r2SCAN run on Ga1 N1, pair made of an In substitutional on Ga and a F substitutional on N (In_Ga–F_N), defect charge of 0 finished: Bader charge of Ga (one atom 2.1 Å from the defect's centre) = 1.34 e, Bader charge of Ga (one atom 2.2 Å from the defect's centre) = 1.60 e, Bader charge of Ga (one atom 2.3 Å from the defect's centre) = 1.65 e, Bader charge of N (one atom 3.0 Å from the defect's centre) = -1.59 e, Bader charge of N (one atom 3.1 Å from the defect's centre) = -1.61 e, Bader charge of N (mean over 4 atoms 3.2 Å from the defect's centre) = -1.61 e
r2SCAN run on zinc-blende GaP in F-43m, Re on Ga's site, charge 0, atom: Ga with 4 P at 2.36 to 2.38 Å, 3.9 Å from the defect finished: Bader charge of Ga (ground state) = 0.77 e, change in the Bader charge of Ga (from the perfect crystal) = -0.03 e
r2SCAN on r2SCAN+rVV10 geometries run on α-cristobalite SiO₂(101) slab with single (Q3) silanols at a coverage of 4.9 nm⁻², Ga atom (in C6H18ClGaSbSi2; bonded to Cl and Sb, and to 2 O of the surface) of the adsorbed product of the step O-GaCl2* + Sb(SiMe3)3 → O-GaCl(Sb(SiMe3)2)* + SiMe3Cl (earlier: GaCl3 monomer binds at O-H and loses Cl as HCl), surface concentration Γ = 0.61 nm⁻² (remark: the product may have lower forms) finished: Bader charge of Ga (ground state) = 1.28 e
r2SCAN on r2SCAN+rVV10 geometries run on bare β-Ga2O3(010), surface Ga atom (bonded to 3 O, and to S of the adsorbate; 0.1 Å below the adsorbate-free surface's top heavy atom) beside intact adsorbed EtSH, coverage 0.73 per nm² (remark: the surface is metastable, as it has a lower form; at best metastable, as a reacted form is lower) finished: Bader charge of Ga (ground state) = 1.76 e, Bader charge of Ga (with the core hole, counting its charge) = 2.10 e
r2SCAN run on Ir1 O2 in #136, Ga substitutional on Ir (Ga_Ir) finished: Bader charge of Ga = 2.04 e, magnetic moment of Ga = 0 μB, relaxation volume = -2.1 Å³, shortest Ga-O distance = 1.96 Å
r2SCAN run on GaAs, substitutional Tc on the Ga site, charge 0, atom: Ga with 4 As at 2.45 to 2.47 Å, 4.0 Å from the defect finished: Bader charge of Ga (ground state) = 0.65 e, change in the Bader charge of Ga (from the perfect crystal) = -0.02 e
r2SCAN run on Al2 Au1 in #225, vacancy-assisted Ga migration, replacing aluminum, with an aluminum-site vacancy as its partner finished: Bader charge of Ga (in the lowest state) = 0.45 e, magnetic moment of Ga (in the lowest state) = 0 μB, relaxation volume (in the lowest state) = -2.2 Å³, shortest Ga-Au distance (in the lowest state) = 2.62 Å, shortest Ga-Al distance (in the lowest state) = 3.00 Å